Simulation summary

PtCa3Sr (space group Pm-3m, #221), neutral antisite Sr on the Ca sublattice (SrCa), 40-atom supercell, referenced to the pure elements by PET-MAD-S 1.6 (machine-learned potential) -> formation energy 0.14 eV